Computed values

Calculations on TiO$_{2}$ (space group P4$_{2}$/mnm) (rutile structure, uniaxial tensile stress along [001]) with r²SCAN (remark: past the first instability in r2SCAN) yield a strain energy (at 30% tensile strain) of 601.6 meV/atom, a strain energy (at 32.5% tensile strain) of 673.7 meV/atom, a strain energy (at 35% tensile strain) of 746.0 meV/atom, a strain energy (at 37.5% tensile strain) of 818.1 meV/atom, a strain energy (at 40% tensile strain) of 889.6 meV/atom and a strain energy (at 42.5% tensile strain) of 960.3 meV/atom.

With HSE, we obtain for As on N's site next to Ca on Ga's site in wurtzite GaN (space group P63mc) (charge 0, spin 1/2, about C3v symmetry, nucleus: Ca with 4 N at 2.19 to 2.50 Å and 1 As at 2.63 Å, part of the defect, 2.63 Å from the atom with the most spin) (remark: the isotropic part lacks core polarization) an isotropic ⁴³Ca hyperfine coupling a of -22.2 MHz and an axial ⁴³Ca hyperfine coupling b (A∥ = a + 2b) of -5.82 MHz.

With HSE, we obtain for a phosphorus atom occupying an oxygen lattice site in wurtzite ZnO (space group P6$_{3}$mc) (μ$_{tot}$(q = +5) = 0 μB, μ$_{tot}$(q = +4) = 1 μB, q = +5 in a metastable atomic configuration) (remark: it has rearranged away from the named sites; the same atoms are lower as another defect; one charge is never the lowest (negative U); an unsure charge correction) a transition level above valence band (+5/+4) of 1.18 eV and a transition level below conduction band (+5/+4) of 1.36 eV.

With LAK on r²SCAN geometries, we obtain for Zn$_{2}$SnO$_{4}$ (P$_{4122}$) doped with 1.5×10^21 cm^-3 Sb on Sn sites (12.5% substitution) (without spin-orbit coupling, periodic arrangement of neutral dopant atoms, undoped bulk r2SCAN cell dimensions) (remark: not checked against measurements) a number of free electrons per dopant of 1.